Relaxed structures from a DFT study of the aqueous oxidation of the Ge-Ge bond of Ge(GeH3)3-GeH3 (a cluster model of germanium) by H2SO5; 3 further explicit waters, its parts already together, one-step oxidation

They can include metastable forms and fragments. Learned potentials proposed many of the starting structures.

The reactants' complex (5 Ge, 20 H, 8 O and 1 S atoms, singlet), relaxed in B3LYP-D4 in a continuum of water:
34
pbc="F F F"
Ge 1.565 -1.438 2.411
Ge 1.29 -1.916 0.033
Ge 1.663 0.091 -1.306
Ge -0.882 -2.944 -0.413
Ge 3.018 -3.52 -0.606
O -2.21 0.757 -1.794
O -1.722 0.383 -0.495
S -2.883 0.623 0.666
O -3.237 2.043 0.575
O -3.983 -0.26 0.363
O -2.087 0.284 1.831
O 0.206 2.075 2.027
O -0.695 3.04 -2.006
O -1.129 3.611 0.49
H 2.639 -0.348 2.625
H 0.253 -0.953 3.058
H 2.024 -2.708 3.162
H 0.87 0.033 -2.628
H 3.164 0.201 -1.66
H 1.268 1.387 -0.57
H -0.72 -4.481 -0.463
H -1.449 -2.488 -1.774
H -1.91 -2.619 0.686
H 2.868 -4.838 0.187
H 4.43 -2.956 -0.329
H 2.934 -3.861 -2.111
H -1.708 1.601 -1.949
H 0.221 2.797 -2.225
H -0.486 3.062 1.091
H 0.958 1.668 1.565
H -0.451 1.353 2.116
H -0.948 3.723 -2.649
H -2.012 3.132 0.572
H -0.86 3.465 -0.48

The products' complex (5 Ge, 20 H, 8 O and 1 S atoms, singlet), relaxed in B3LYP-D4 in a continuum of water:
34
pbc="F F F"
Ge -3.292 -1.287 0.948
Ge -1.442 -1.612 -0.619
Ge -2.052 -1.792 -2.981
Ge 0.25 -3.219 0.102
Ge 3.302 -0.011 -1.202
O -0.28 1.047 2.89
O -1.553 1.833 0.601
S -1.043 1.447 -0.72
O 0.081 2.282 -1.152
O -0.417 0.007 -0.547
O -2.098 1.333 -1.717
O 2.195 -0.191 0.254
O 1.743 3.597 0.562
O 2.101 1.551 2.073
H -2.755 -0.911 2.34
H -4.248 -0.192 0.443
H -4.056 -2.623 1.04
H -0.977 -1.08 -3.823
H -2.095 -3.283 -3.372
H -3.429 -1.162 -3.254
H -0.401 -4.616 0.088
H 1.442 -3.202 -0.871
H 0.733 -2.893 1.526
H 4.609 -0.673 -0.754
H 3.465 1.493 -1.47
H 2.611 -0.745 -2.357
H -0.803 1.327 2.098
H -0.599 1.6 3.62
H 2.221 0.814 1.345
H 1.251 -0.15 -0.026
H 1.099 3.19 -0.069
H 1.268 4.332 0.981
H 1.995 2.42 1.54
H 1.176 1.368 2.481
